r2SCAN run on interstitial H at the Σ5 (310)[001] symmetric tilt grain boundary in θ-CuAl2, 2.2 solute atoms per nm² (remark: may include another fault beside the boundary; the solute's site lies off the boundary plane) finished: minimum H-Al distance = 1.72 angstrom, Bader charge of the H solute = -0.90 e, additional expansion perpendicular to the boundary plane vs. the clean boundary = 0.07 angstrom